Calculated properties

compound	space group	method	remark	result
tetragonal Cs3KTe2	P-4m2	r2SCAN+rVV10	-	mean Bader basin volume V_Bader of Cs 43.3 Å^3; mean Bader basin volume V_Bader of K 27.2 Å^3; mean Bader basin volume V_Bader of Te 68.3 Å^3
Sr2Ir	Fm-3m	DFT-r2SCAN	metallic, and in good metals electrons carry most of the heat	electronic thermal conductivity from the Wiedemann–Franz law at 300 K 17 W/(m·K); B/G 2.41; longitudinal wave velocity 3.14 km/s; vt 1.62 km/s; vm 1.81 km/s; θD 171 K; amorphous limit of the lattice thermal conductivity 0.36 W/(m·K)
monoclinic Rb2WCl2F4	C2/m	r2SCAN+U shifted to the HSE06 gap	-	refractive index n for 589 nm light polarised at 25° to the c axis 1.61; refractive index for 589 nm light polarised parallel to the b-axis 1.63; refractive index n at 22° from [100] (λ = 589 nm) 1.74
tetragonal Zr2NbSn	P4/mmm	DFT-r2SCAN	-	total DOS at the Fermi energy calculated with SOC 0.65 per eV per atom
tetragonal Rb2MnCl2F2	I4/mmm	DFT-HSE06	-	calculated E_gap 5.62 eV
tetragonal PrNdZn2Sb2O2	P4mm	DFT-r2SCAN	-	electron density-of-states effective mass 0.31 mₑ; CB effective density of states at 300 K 4.4e+18 cm^-3; gap to the next-higher conduction band 1.00 eV; mh 0.35 mₑ; m*_DOS,h 2.6 mₑ; Nv at 300 K 1.1e+20 cm^-3
orthorhombic YZrFe6B4	Pmmm	DFT-r2SCAN	-	C44 119 GPa; C55 114 GPa; C66 109 GPa
trigonal Cs3Ca2MgCl9	P-3m1	r2SCAN+rVV10	-	electron band mass 0.92 mₑ
C11H10BrF3N2O3S	P-1	r2SCAN+rVV10	-	NN C–H separation 1.08 angstrom; NN C–N separation 1.33 angstrom; NN C–F separation 1.34 angstrom; NN O–S separation 1.45 angstrom; NN N–Br separation 2.08 angstrom
monoclinic C9H16BF4FeN5O3	Cc	r2SCAN+rVV10	-	formation enthalpy -0.53 eV atom⁻¹
CrIr2Pd	R-3m	DFT-r2SCAN	-	NN Cr–Ir separation 2.59 angstrom; first-neighbor distance r(Pd–Pd) 2.72 angstrom
TlAgPuBr6	P-31c	r2SCAN+rVV10	-	electron density-of-states effective mass 13 mₑ; CB effective density of states at 300 K 1.2e+21 cm^-3; energy distance to the next-lowest conduction band with the same spin orientation 0.00 eV; energy of the opposite-spin conduction band minimum above the CBM 1.22 eV; mh 1.5 mₑ; m*_DOS,h 1.4 mₑ